DFT results

CdTe, Cl incorporated on the Te sublattice, charge +1, atom: Te with 4 Cd at 2.80 to 2.87 Å, 4.6 Å from the defect
functional: r2SCAN ΔSCF
remark: such values missed their lab check, which had only other elements
Te 3d core-level binding energy shift from the defect-free crystal: 0.31 eV
initial-state Te 3d binding-energy shift with respect to the pristine crystal: 0.31 eV
final-state term of the Te 3d CLS (referenced to the defect-free bulk): 0.00 eV

AlAs, H–Te defect pair (H_i–Te_As), charge 0, atom: Te with 4 Al at 2.66 to 3.13 Å, part of the defect
functional: HSE06 ΔSCF on r2SCAN geometries
remark: such values missed their lab check, which had only other elements; one k-point can split like atoms by about 0.3 eV
ΔE_B(Te 3d) relative to Te_As (q = +1): -0.72 eV